At the BLYP level, a (100)-oriented TiGeSi surface (Fdd2) (3.7 Å film) (remark: doubtful: it includes the strain energy of another functional's geometry) shows a surface energy σ of 0.94 J/m2.

According to PET-OMat-S (machine-learned potential), a (11$\bar{2}$0)-oriented InBP$_{2}$ surface (R3m) (9.1 Å film) has a surface energy σ of 0.06 J/m2.